Compound & Symmetry & System & Theory & Remark & Result \\
\hline
Sc5HfCu4 & P4/mmm & - & BEEF-vdW & - & D(E) averaged from about 0.4 eV below to about 0.4 eV above E$_{F}$ 0.998 states/eV per atom \\
Nb2Pt3S6Se4 & P3m1 & - & HSE06+D3(BJ) & - & D(E) averaged from about 0.4 eV below to about 0.4 eV above E$_{F}$ 0.226 states/eV per atom \\
NbV$_{3}$Se$_{8}$ & #44 & - & rVV10 & - & D(E) averaged from about 0.4 eV below to about 0.4 eV above E$_{F}$ 0.421 states/eV per atom; spin polarization P close to the Fermi level -24.15 %; largest on-site spin moment 1.113 μ_B; mixing energy relative to NbSe$_{2}$ and VSe$_{2}$ in the P63/mmc structure 5.315 meV/atom \\
BaPdN & #131 & neutral missing nitrogen atom, 24-atom cell & HSE06 hybrid DFT & - & D(E) averaged from about 0.4 eV below to about 0.4 eV above E$_{F}$ 0.387 states/eV per atom \\
YSc$_{6}$N$_{7}$ & #71 & oxygen incorporated on the nitrogen sublattice (site 4 of 4), 1 in 14 & DFT (PBEsol) & - & D(E) averaged from about 0.4 eV below to about 0.4 eV above E$_{F}$ 0.082 states/eV per atom \\
Ag$_{5}$Cu$_{4}$ & #12 & magnesium incorporated on the silver sublattice (site 2 of 3), 1 in 20 & HSE06 hybrid DFT & - & D(E) averaged from about 0.4 eV below to about 0.4 eV above E$_{F}$ 0.240 states/eV per atom \\
Ba2NiP & R3m & La substituting for Ba (site 2 of 2), 1 in 14 & DFT (PBEsol) & - & D(E) averaged from about 0.4 eV below to about 0.4 eV above E$_{F}$ 0.691 states/eV per atom \\
YSc$_{2}$RhAl$_{3}$Si$_{2}$ & #38 & neutral missing scandium atom, 36-atom cell & DFT (PBEsol) & - & D(E) averaged from about 0.4 eV below to about 0.4 eV above E$_{F}$ 0.324 states/eV per atom \\
ScZrIrAg & F-43m & neutral Zr-on-Ag antisite, 32-atom cell & r2SCAN+SOC & - & D(E) averaged from about 0.4 eV below to about 0.4 eV above E$_{F}$ 0.738 states/eV per atom \\
Co$_{2}$AlSi$_{2}$ & #164 & - & HSE12s & - & D(E) averaged from about 0.4 eV below to about 0.4 eV above E$_{F}$ 0.226 states/eV per atom \\
Zr$_{5}$Ru & #123 & titanium incorporated on the zirconium sublattice (site 3 of 3), 1 in 20 & DFT (PBEsol) & - & D(E) averaged from about 0.4 eV below to about 0.4 eV above E$_{F}$ 1.131 states/eV per atom \\
RhCuAl2 & Fm-3m & Si substituting for Al, 1 in 16 & r2SCAN meta-GGA & - & D(E) averaged from about 0.4 eV below to about 0.4 eV above E$_{F}$ 0.347 states/eV per atom \\
Sb$_{4}$Se$_{3}$ & #12 & chlorine incorporated on the selenium sublattice (site 3 of 3), 1 in 18 & r2SCAN+D3(BJ) & - & D(E) averaged from about 0.4 eV below to about 0.4 eV above E$_{F}$ 0.213 states/eV per atom \\
yttrium tetraboride & #127 & aluminum incorporated on the boron sublattice (site 1 of 3), 1 in 32 & r2SCAN+SOC & - & D(E) averaged from about 0.4 eV below to about 0.4 eV above E$_{F}$ 0.122 states/eV per atom \\
Zr4CoPd & P4/mcc & - & DFT (PBEsol) & - & D(E) averaged from about 0.4 eV below to about 0.4 eV above E$_{F}$ 1.131 states/eV per atom; VRH shear modulus G 24.36 GPa; polycrystalline Young's modulus (Hill) 68.84 GPa; elastic stiffness coefficient c$_{11}$ 179.5 GPa; elastic stiffness coefficient c$_{12}$ 138.8 GPa; elastic stiffness coefficient c$_{13}$ 92.04 GPa \\
TiPt2S5Se & P3m1 & I substituting for Se, 1 in 4 & rVV10 & - & D(E) averaged from about 0.4 eV below to about 0.4 eV above E$_{F}$ 0.303 states/eV per atom \\
α-tantalum hemicarbide & - & sulfur incorporated on the carbon sublattice, 1 in 9 & HSE06 hybrid DFT & - & D(E) averaged from about 0.4 eV below to about 0.4 eV above E$_{F}$ 0.269 states/eV per atom \\
Fe$_{7}$Co & #166 & neutral missing iron atom (site 4 of 4), 32-atom cell & r2SCAN+rVV10 & - & D(E) averaged from about 0.4 eV below to about 0.4 eV above E$_{F}$ 0.578 states/eV per atom; spin polarization P close to the Fermi level -52.98 %; total magnetization of the cell 79.28 μ_B; largest on-site spin moment 2.988 μ_B \\
Ir$_{3}$PtGe$_{4}$ & #6 & - & rev-vdW-DF2 & - & D(E) averaged from about 0.4 eV below to about 0.4 eV above E$_{F}$ 0.374 states/eV per atom \\
Y$_{5}$Sb$_{3}$ & #193 & neutral missing antimony atom, 32-atom cell & r2SCAN+SOC & - & D(E) averaged from about 0.4 eV below to about 0.4 eV above E$_{F}$ 0.814 states/eV per atom \\
Hf$_{3}$NbMo$_{2}$N$_{6}$ & #146 & - & HSE06 hybrid DFT & - & D(E) averaged from about 0.4 eV below to about 0.4 eV above E$_{F}$ 0.210 states/eV per atom \\
Chevrel-phase YMo$_{6}$S$_{8}$ & - & - & HSE06 hybrid DFT & - & D(E) averaged from about 0.4 eV below to about 0.4 eV above E$_{F}$ 0.303 states/eV per atom \\
La3IrPt & C2/m & Fe substituting for Pt, 1 in 6 & DFT (PBEsol) & - & D(E) averaged from about 0.4 eV below to about 0.4 eV above E$_{F}$ 0.734 states/eV per atom \\
Sc$_{2}$Al$_{3}$Ge$_{2}$ & #12 & - & HSE06 hybrid DFT & - & D(E) averaged from about 0.4 eV below to about 0.4 eV above E$_{F}$ 0.256 states/eV per atom \\
Mg$_{4}$La$_{2}$PtCu & #38 & cobalt incorporated on the copper sublattice, 1 in 4 & DFT (PBEsol) & - & D(E) averaged from about 0.4 eV below to about 0.4 eV above E$_{F}$ 0.592 states/eV per atom \\
Pt2Al & Pnma & - & r2SCAN meta-GGA & - & D(E) averaged from about 0.4 eV below to about 0.4 eV above E$_{F}$ 0.346 states/eV per atom \\
NbAu$_{2}$Ag & #8 & neutral gold interstitial, 36-atom cell & TM & - & D(E) averaged from about 0.4 eV below to about 0.4 eV above E$_{F}$ 0.499 states/eV per atom \\
ZrIrRhIn & #119 & nickel incorporated on the iridium sublattice, 1 in 8 & HSE12s & - & D(E) averaged from about 0.4 eV below to about 0.4 eV above E$_{F}$ 0.273 states/eV per atom \\
Ti$_{2}$Mo$_{5}$CrN$_{8}$ & #156 & boron incorporated on the nitrogen sublattice (site 4 of 8), 3.12% B & r2SCAN meta-GGA & doubtful & D(E) averaged from about 0.4 eV below to about 0.4 eV above E$_{F}$ 0.420 states/eV per atom; spin polarization P close to the Fermi level -6.95 %; total magnetization of the cell 0.764 μ_B; largest on-site spin moment 2.121 μ_B \\
Ag4Al5 & P-1 & - & DFT-LDA & - & D(E) averaged from about 0.4 eV below to about 0.4 eV above E$_{F}$ 0.323 states/eV per atom \\
TiCu3S4 & I-42m & neutral S-on-Ti antisite, 32-atom cell & r2SCAN meta-GGA & - & D(E) averaged from about 0.4 eV below to about 0.4 eV above E$_{F}$ 0.624 states/eV per atom \\
D022 tantalum trialuminide & #139 & zirconium incorporated on the tantalum sublattice, 11.1% Zr & DFT-LDA & - & D(E) averaged from about 0.4 eV below to about 0.4 eV above E$_{F}$ 0.199 states/eV per atom \\